[DFT-HSE06] monoclinic C₁₀H₁₂Br₄N₂Pb (space group C2/m), (010) surface plane, outermost layer a half-occupied layer of Br, subsurface 4 H, from the bulk band edges: E_vac − E_CBM = 5.32 eV
[DFT-HSE06] rhombohedral GaMoF₆ (space group R3̄), (011̄2) surface plane, outermost layer F, subsurface 2 F, from the bulk band edges: E_vac − E_CBM = 4.33 eV
[DFT-r2SCAN] tetragonal ordered Mg₀.₅Cd₀.₅S (space group P4̄m2), (100) surface plane, outermost layer MgS, subsurface CdS, from the bulk band edges: E_vac − E_CBM = 3.71 eV
[DFT-HSE06] steedeite (NaMn₂H₂Si₃BO₁₁), (010) surface plane, outermost layer O, subsurface 2 O, from the bulk band edges: E_vac − E_CBM = 1.60 eV